According to HSE06, the (11-20) surface of ScPdSi (P-6m2) (4.2 Å film) has a workfunction of 3.9 eV.
At the HISS+SOC level, PbSn₂Te₃(010) surface (Immm, #71) (12.7 Å film) shows an electron affinity of 3.8 eV.
According to optB86b-vdW, a tin-for-bismuth substitution in AuBiOS (Cmme, #67) (1 in 8) (remark: doubtful: it includes the strain energy of another functional's geometry) has a substitution energy of 0.1 eV.
At the WC level, CsSnSb (P6₃mc, #186) (remark: doubtful: it includes the strain energy of another functional's geometry) shows an E_f of -0.4 eV/atom.
According to mBJ, LiSrCrF₆ (P312, #149) has a maximum spin magnetic moment on a single atom of 2.751 Bohr magnetons.
According to r2SCAN+D3(BJ), ZrSe₂Br₂ (P1̄, #2) has an E_f of -1.4 eV/atom.
At the r2SCAN0 level, ordered Al₀.₄Ga₀.₆P₀.₄As₀.₆ (Cm, #8) (remark: doubtful: it includes the strain energy of another functional's geometry) shows a ΔE_mix vs. Imm2 Al₅P₂As₃ and Imm2 Ga₅P₂As₃ of 1.000 meV/atom.
At the PET-OMat-S (machine-learned potential) level, a neutral Yb vacancy in YbNiC2 (Amm2) (32-atom cell, from the pure elements) shows a formation energy E_f of 3.3 eV.
At the LDA level, TlSe-type In₀.₅Ga₀.₅Te(100) surface (I4/mcm, #140) (16.5 Å film) shows an ionization potential (IP) of 5.1 eV.
At the r2SCAN+SOC level, ordered CuIn₀.₅Al₀.₅O₂ (Pmma, #51) shows a calculated largest E_g near the Fermi energy of 1.277 eV and a calculated gap between the highest occupied and lowest unoccupied levels of 1.277 eV.
According to HSE06, a titanium-for-vanadium substitution (site 2 of 3) in Ba₅V₅O₁₄ (P3̄m1, #164) (1 in 5) (remark: doubtful) has a cell spin magnetic moment of 3.896 Bohr magnetons and a maximum spin magnetic moment on a single atom of 2.266 Bohr magnetons.
According to r2SCAN+rVV10, a lutetium-for-zirconium substitution in AgFeZr₂F₁₁ (C2/m, #12) (1 in 4) has a cell spin magnetic moment of 9 Bohr magnetons and a maximum spin magnetic moment on a single atom of 3.952 Bohr magnetons.
According to r2SCAN, PbAl₂TiO₆ (C2/c, #15) has a conduction-band effective mass of 1.96 m0.
At the optB88-vdW level, an aluminum-for-tin substitution in LaPtSn (P31m, #157) (1 in 9) (remark: doubtful: it includes the strain energy of another functional's geometry) shows a substitution energy of -0.3 eV.
According to HSE06, TiSnO₄ (I4₁md, #109) has a density of 5.700 g/cm3, a ⟨d_NN⟩ of 1.965 Å, a unit-cell edge length a of 6.603 Å, a cell length c of 6.162 Å, an average distance between Sn and its 6 nearest neighbours of 2.051 Å and an average distance between Ti and its 6 nearest neighbours of 1.970 Å.
At the HSE06 level, SrCu₂Se₂(101̄1) surface (P3̄m1, #164) (9.5 Å film) shows a ⟨d_NN⟩ of 2.573 Å, a vertical distance between the film's topmost and bottommost nuclei of 7.037 Å and a shortest interatomic distance of 2.399 Å.